compound & symmetry & case & functional & CBM depth below vacuum [eV] & experimental value \\
\hline
AgCd$_{2}$AlO$_{4}$ & I-42m & (110) face, top layer AgAlO$_{2}$, then O, from the bulk band edges & HSE & 5.12 & - \\
low-temperature 4H-SrMnO$_{3}$ & - & (001) face, top layer half a plane of SrO, then O and Mn, from the bulk band edges & r²SCAN+U & 3.69 & - \\
Cu2In2SeS3 & C2 & (20-1) surface, ending in S over In, from the bulk band edges & HSE & 4.84 & - \\
In$_{2}$Se$_{3}$ & P-3m1 & (10-12) face, top layer Se, then In, from the bulk band edges & HSE & 5.43 & In2Se3 (α): electron affinity 3.6 eV (nanostructure, 57 nm thick nanosheet) \\